compound & space group & case & theory & remark & result & measured \\
\hline
HfNb$_4$Zr & F$\bar{4}$3m & in the HfZrW$_4$ lattice & DFT-PBEsol & - & mean nearest-neighbour (NN) spacing 2.827 Å; average Nb-site bond length (6 nearest neighbors) 2.674 Å & - \\
WReSe3Te & P3m1 & - & vdW-DF & - & mean density of states in a window of roughly ±0.2 eV centred on E$_F$ 0.536 states/eV per atom; spin polarisation near the Fermi level 4.06 %; maximum local spin moment 0.146 μ_B & - \\
InAl5P3As3 & Cm & - & GFN1-xTB (tight binding) & - & Voigt–Reuss–Hill shear modulus 26.40 GPa; E$_{Hill}$ 69.73 GPa; Hill-averaged Poisson ratio 0.321; Vickers hardness (empirical model) 3.987 GPa; longitudinal sound speed in the polycrystalline material 5.325 km/s; polycrystalline shear wave velocity 2.737 km/s & - \\
GaSb & Immm & - & WC & - & calculated bandgap 0.00 eV & GaSb (phase not stated): band gap 0.7 eV (300 K, bulk) \\
AgCuO & Cmme & uniaxial strain ε = +1% along [001] & DFT-PBEsol & - & softest optical mode frequency at q = 0 (negative if unstable) 33.81 cm-1 & - \\
CdHgSe2 & P-4m2 & - & PBE0 & - & calculated lowest direct bandgap 0.918 eV & - \\
InGaP2 & P-4m2 & on the lattice of InGaAs2 & DFT-r2SCAN & - & mean nearest-neighbour (NN) spacing 2.518 Å; average P-site bond length (4 nearest neighbors) 2.552 Å & - \\
Au3Cu3Sn5Bi & P3m1 & +0.8% biaxial strain in the (0001) plane & PET-OMAD-S (machine-learned potential) & - & energy difference ΔE with respect to the unstrained lattice 1.107 meV per atom; avg. in-plane stress (+ = tension) 1.063 GPa & - \\
La$_4$O$_8$PdZn & C2/m & - & DFT-r2SCAN & doubtful: it includes the strain energy of another functional's geometry & enthalpy of formation -2.82 eV/atom & - \\
Cu$_6$S$_5$Se & Cm & biaxial ε$_∥$ = -2.4%, (010) plane & DFT-r2SCAN & - & mean density of states in a window of roughly ±0.4 eV centred on E$_F$ 0.351 states/eV per atom; avg. in-plane stress (+ = tension) -3.432 GPa & - \\
Ge5Si3 & Pmm2 & - & DFT-PBE & doubtful: it includes the strain energy of another functional's geometry & enthalpy of formation 0.03 eV/atom & - \\
CdGeS$_2$ & I4/mcm & - & rev-vdW-DF2 & - & N(E$_F$) 0.358 states/eV per atom & - \\
N$_2$SnZn & P3m1 & - & DFT-PBE & without LO-TO splitting & top zone-centre optical mode 598 cm-1 & - \\
O$_8$Si$_3$W & Cmmm & - & DFT-PBE & - & calculated bandgap 0.00 eV & - \\
Ba$_2$O$_6$RuTi & P4/mmm & +1.5% (100) biaxial strain, out-of-plane dimension fixed & PET-OMat-S (machine-learned potential) & - & energy difference ΔE with respect to the unstrained lattice 6.408 meV per atom; avg. in-plane stress (+ = tension) 4.995 GPa & - \\
HfS$_4$Zr & P1 & - & PET-OMat-S+D3(BJ) (machine-learned potential) & - & energy relative to the C2/m ordering with 33% unlike pairs 0.328 meV per atom & - \\